r2SCAN meta-GGA predicts that the (1 0 0) face of tetragonal SrRuSi₃ (I4mm) (6.3 Å film) has a surface energy of 1.0 J/m^2.
DFT (PBEsol) predicts that a neutral vacant copper site (Va_Cu) (next to 2 Cu) in orthorhombic La₃PdCu₃ (Imm2) (35-atom cell) has a N(E) within ~0.4 eV of E_F of 0.882 states/eV per atom.
HSE06 hybrid DFT gives the (11-20) surface of InGa4As3Sb2 (R3m) (6.3 Å film) a theoretical bandgap energy of 0.7 eV.
LDA (VWN) predicts that a hafnium-on-niobium substitution (Hf_Nb) in tetragonal Nb₄N₅ (I4/m) (25% Hf) has a N(E) within ~0.4 eV of E_F of 0.231 states/eV per atom.
DFT (PBEsol) gives Ag substituting for Cu in Cu2ZnSiS4 (Pmn21) (1 in 8) a theoretical width of the largest electronic gap close to E_F of 1.322 eV and a theoretical energy gap between occupied and unoccupied states of 1.322 eV. Experimentally, undoped Cu2ZnSiS4 (orthorhombic, wurtzite-derived, Pmn21) has a band gap of 3.25 eV.
DFT (PBEsol) gives the (11-20) face of rhombohedral BaIr₂PdGa₄ (R-3m) (4.3 Å film) a vacuum work function of 3.6 eV.
r2SCAN meta-GGA predicts that monoclinic Mo₁₅Si₂Sb₁₀ (Cm) (middle pair) has an a-axis lattice constant of 14.22 Å, a b of 10.15 Å, a c lattice constant of 10.06 Å and a minimum Si–Si separation of 3.947 Å.
WC predicts that the (11-20) surface of TaNiCu (P-6m2) (4.1 Å film) has a vacuum work function of 4.6 eV.
r²SCAN+SOC gives the (1 0 0) face of tetragonal Y₄ScS₄ (I4/m) (8.4 Å film) a surface energy of 0.9 J/m^2.
DFT (PBEsol) gives the (1 1 0) face of cubic MgRhNiIn (F-43m) (6.6 Å film) a vacuum work function of 4.4 eV.
DFT-LDA gives Ti substituting for Y (site 2 of 3) in Y3Sc2InN6 (Cm) (1 in 6) (remark: doubtful: it includes the strain energy of another functional's geometry) a substitutional energy of 0.3 eV.
PET-OMAD-S (machine-learned potential) predicts that the (11-20) face of trigonal ordered Rb₀.₅K₂.₅P (P3m1) (14.1 Å film) has a surface energy of 0.2 J/m^2.
BEEF-vdW gives the (10-11) face of rhombohedral Mo₃N₂ (R-3c) (6.2 Å film) a vacuum work function of 4.4 eV.
DFT (PBEsol) predicts that monoclinic zirconium disilicide (P2₁/m) has a bulk modulus K of 135 GPa.
HSE06 hybrid DFT gives orthorhombic BaLu₂NiO₅ (Immm) a theoretical bandgap energy of 3.4 eV.
r2SCAN meta-GGA predicts that a neutral N-on-C antisite in Ti2VCN2 (I4/mmm) (30-atom cell, from the pure elements) has an energy of formation of -1.4 eV.